compound	symmetry	theory	result
Y2MgPd3Ge4	P-4m2	r2SCAN	ε2 at 3 eV excluding the intraband (Drude) term 11; ε2 at 5 eV excluding the intraband (Drude) term 8.0
intermetallic CaPd₂In₇	I4/mmm	r2SCAN	bulk modulus B0 65 GPa